Experimentally, InN (P63mc) has a density of 6.81 g/cm³ (298 K). PBEsol gives rock-salt InN [Fm$\bar{3}$m] a density of 8.509 g/cm³, a mean distance to the nearest neighbour of 2.325 Å, a lattice constant a of 4.650 Å and a shortest distance from In to another atom of 2.325 Å. PBE+D3(BJ) predicts that hexagonal W$_{3}$MoS$_{8}$ [P$\bar{6}$m2] (-4.5% (0001) biaxial strain) has a volume of 16.1 Å³ per atom. PBEsol predicts that ScGa2N3 [P3m1] (remark: without LO-TO splitting) has a highest zone-center phonon of 688 cm⁻¹. HSE06@PBE gives Mg3Cd3S5Se [P3m1] a calculated smallest direct gap of 2.074 eV. MACE-MPA-0 (machine-learned potential) predicts that trigonal Al$_{8}$P$_{2}$Bi$_{3}$Sb$_{3}$ [P3m1] (remark: without LO-TO splitting) has a highest zone-center phonon of 390 cm⁻¹. r2SCAN gives monoclinic MgZn$_{3}$SSe$_{3}$ [Pm] (+1% (001) biaxial strain) an electron effective mass of 0.16 electron masses. PBEsol gives AuCuPd [P2/m] (+3.6% shear strain between [100] and [010]) a mean distance to the nearest neighbour of 2.578 Å, a shortest distance from Au to its first shell of neighbours of 2.658 Å and a longest distance from Au to its first shell of neighbours of 2.900 Å. PBE predicts that tetragonal Ag$_{3}$In$_{4}$ [I4/mmm] (+3% (001) biaxial strain) has a density of states within about 0.2 eV of the Fermi level of 0.350 states/eV per atom.